Simulation summary

With HISS, we obtain for interstitial H near the interface of Al2O3 on cation-terminated In0.5Ga0.5As(001) (0.1 Å into the amorphous Al2O3 from interface 1, the upper cation-terminated (001) face of In0.5Ga0.5As against Al2O3, bonded to 1 O at charge +1, bonded to 1 O at charge -1) (remark: one site in one model; shallow levels aren't counted) a sole stable charge state within the In$_{0.5}$Ga$_{0.5}$As band gap of 1 e.